DFT results

According to PBE, Ge5STe4 (Cm) has a calculated E_gap of 0.46 eV.

According to PBE, hexagonal Laves phase ZrAl2 has a density of states within about 0.4 eV of the Fermi energy of 0.376 states/eV per atom.

At the MACE-MPA-0 (machine-learned potential) level, NbRu2Al (P4/mmm) shows an enthalpy of formation of -0.57 eV per atom.

According to PBEsol, a (11-20)-oriented surface of In3Al2P3As2 (R3m) (film thickness 4.1 Å) has a mean distance to the closest neighbouring atom of 2.406 Å, a slab thickness d between the centres of the outermost atoms of 2.922 Å and a minimum nearest-neighbour distance of 2.299 Å.

At the PBEsol level, a (0 1 0)-oriented surface of GeSiO4 (Cmmm) (film thickness 9.2 Å) shows a calculated minimum direct band gap of 2.048 eV.

At the HSE06 level, the (11-20) surface of In2AsSb (P3m1) (9.0 Å film) shows an E_vac − E_VBM of 5.26 eV.

At the SevenNet-l3i5 (machine-learned potential) level, WMoSi4 (Cmmm) (remark: without LO-TO splitting) shows a maximum zone-center phonon frequency (no LO-TO splitting) of 477 cm-1.

According to PET-OMat-S+D3(BJ) (machine-learned potential), a neutral vacant zinc site (Va(Zn)) in gahnite (ZnAl2O4) (28-atom host supercell, chemical potentials taken from the elemental phases) has a formation enthalpy of 6.48 eV.

According to PBE, a neutral Mo vacancy in C15 ZrMo2 (Fd-3m) (24-atom cell) has a density of states within about 0.4 eV of the Fermi energy of 0.874 states/eV per atom.

According to PBE, the (101) surface of CaCo2As2 (I4/mmm) (7.5 Å film) has a mean distance to the closest neighbouring atom of 2.410 Å, a slab thickness d between the centres of the outermost atoms of 6.579 Å and a minimum nearest-neighbour distance of 2.234 Å.

At the PBE level, a slab model of the (111) surface of MgCd3 (about 10 Å thick, with indium in place of the outermost cadmium) (remark: doubtful) shows a density of states within about 0.2 eV of the Fermi energy of 0.358 states/eV per atom.

According to PBE+D3(BJ), W2S3Se (Pm) has an enthalpy of formation of -0.85 eV per atom.